Simulation summary

O8 Sn1 Zr3 in I-42m; mBEEF (remark: doubtful: the cell and its end members may not have kept one structure); mixing energy relative to ZrO2 and SnO2 in the P42/nmc structure: -5.265 meV/atom